| Compound | Space group | Case | Method | Remark | Result |
|---|---|---|---|---|---|
| titanite-type CaSi2O5 | C2/c | (110) surface, ending in O over CaSi | DFT (r2SCAN) | - | calculated band gap at the surface 4.62 eV |
| Cd₄OS₃ | No. 31 | cadmium vacancy defect, 4b site (0.23, 0.68, 0.0) | hybrid DFT (HSE06) | - | transition level (0/2-) above E_v 1.21 eV; transition level (0/2-) below E_c 0.56 eV |
| Ca₃AsN | No. 62 | vanadium atom occupying a calcium lattice site, Wyckoff 4c, x = 0.01, y = 0.25, z = 0.04, in the chemical potential limit that most favors the defect | r2SCAN with HSE06 band edges | - | energy of defect formation with the Fermi level at the gap centre 1.45 eV |
| BaMg₃(CO₃)₄ | No. 155 | magnesium vacancy defect | r2SCAN with HSE06 band edges | further charges may be stable | N_unpaired (q = 0) 2; N_unpaired (q = -1) 1; N_unpaired (q = -2) 0.00 |